| crystal | symmetry | observed | method | remark | result |
|---|---|---|---|---|---|
| tetragonal BaO2 | I4/mmm | bulk modulus 105 GPa | r2SCAN+rVV10 | - | bulk modulus 82 GPa |
| orthorhombic BaI₄Sr | Pmn2₁ | - | r2SCAN+rVV10 | - | volume 40.4 Å³/atom |
| orthorhombic Cl₄Rb₂V | Cmcm | - | r2SCAN+rVV10 | - | formation energy -2.08 eV/atom |
| monoclinic CrO₁₀RbTi₄ | Cm | - | r²SCAN | - | net magnetic moment 0.19 μB/atom |
| rhombohedral Fe₂Ni₃O₁₂Te₂ | R3 | - | r²SCAN | - | largest atomic moment 3.94 μB; magnetisation 0.47 T; lead of parallel spins over the best other order -86 meV per magnetic atom |
| BiB3S6 | P63/m | - | HSE06+D3 | - | theoretical least direct gap 2.77 eV; density 3.15 g/cm³ |
| CuI | Fm-3m | CuI (F-43m): density 5.62 g/cm³ (288 to 298 K) | r2SCAN+D3 | - | density 6.97 g/cm³; energy above competing phases 208 meV/atom |
| triclinic Mn₃NaO₆ | P1 | - | r²SCAN | the magnetic order is undecided | net magnetic moment 0.00 μB/atom |
| elpasolite Cs₂F₆KLu | - | - | PBE | - | volume 21.7 Å³/atom |
| tetragonal FeKO₂ | I4̄2d | - | r2SCAN+U+rVV10 | - | net magnetic moment 0.00 μB/atom |
| Sr2YTaO6 | P21/c | - | PBEsol | - | formation energy -3.26 eV/atom |
| matlockite-type BiIO | - | band gap 1.89 eV | QSGW | - | theoretical band gap 2.95 eV |
| cubic F₆MnNi | Fm3̄m | - | HSE06 | - | theoretical least direct gap 4.39 eV; density 3.48 g/cm³ |
| monoclinic Al₂Ca₄O₁₁Si₂ | C2 | - | r²SCAN | - | density 3.62 g/cm³; energy above competing phases 34 meV/atom; cohesive energy 6.24 eV/atom |
| cubic CsF₃Mg | Pm3̄m | - | HSE06 | - | theoretical least direct gap 9.01 eV; density 4.77 g/cm³; energy above competing phases 65 meV/atom |
| monoclinic AgAsS₂ | Pc | - | PBE | - | net magnetic moment 0.00 μB/atom |
| orthorhombic CuFSSr | Cmcm | - | r²SCAN | - | formation energy -2.22 eV/atom |
| TlBiSe2 | R-3m | - | PBE | - | exfoliation energy 3.4 meV/Å² |
| Pa4C3 | R-3m | - | r²SCAN | - | theoretical band gap 0.00 eV |
| monoclinic CaGeO₃ | C2/c | CaGeO3 (triclinic, P-1): formation enthalpy -1285.3 kJ/mol (298 K) | r2SCANh | - | formation energy -2.53 eV/atom |
| cubic LiLuPb | F4̄3m | - | r²SCAN | - | bulk modulus 51 GPa |
| SrFe2O6 | P-31m | - | PBE | - | formation energy -1.62 eV/atom |
| trigonal AgBr₃Ca | P3̄m1 | - | r²SCAN | - | electronic permittivity by r2SCAN 3.37 |
| orthorhombic CoO₃Te | Pnma | - | r2SCAN+U | - | largest altermagnetic splitting 0.14 eV; mean altermagnetic splitting 0.024 eV; lead of the best altermagnetic order over the best other 0.4 meV per magnetic atom |